[r2SCAN] NiNaCsH6 (P312): calculated minimum vertical gap between the valence and conduction bands = 4.13 eV